Calculated properties

PBEsol gives ZnO (Fm-3m) (with the lattice vectors of NiO) a Poisson's ratio (Hill) of 0.359, a polycrystalline longitudinal sound velocity of 7.466 km/s, a polycrystalline transverse sound velocity of 3.499 km/s and a Debye temperature (elastic) of 570.2 K. Experiment gives unstrained ZnO (P63mc) a Poisson's ratio of 0.36 (polycrystal, 298 K). Experiment gives unstrained ZnO (wurtzite, P63mc) a Debye temperature of 400 K (300 K). Experiment gives unstrained ZnO (zincite, P63mc) a longitudinal speed of sound of 6.4 km/s and a transverse speed of sound of 2.95 km/s. r2SCAN predicts that AuCu3-type YIn3 has a Poisson's ratio (Hill) of 0.296, a polycrystalline longitudinal sound velocity of 3.662 km/s, a polycrystalline transverse sound velocity of 1.970 km/s and a Debye temperature (elastic) of 225.2 K. r2SCAN gives Cs2HfCl6 (Fm-3m) a Poisson's ratio (Hill) of 0.271, a polycrystalline longitudinal sound velocity of 2.311 km/s, a polycrystalline transverse sound velocity of 1.295 km/s and a Debye temperature (elastic) of 135.1 K. r2SCAN predicts that fluorite-type SnO2 (Fm-3m) has a Poisson's ratio (Hill) of 0.363. In experiments on SnO2 (rutile, P42/mnm), the Poisson's ratio is 0.294 (298 K, Hill average from single-crystal constants, ultrasonic pulse).